Simulation summary

Ga4AlPSb4 (R3m, no. 160) was studied in PET-MAD-S 1.6 (machine-learned potential) (remark: without LO-TO splitting), where its top optical phonon equals 350 cm⁻¹.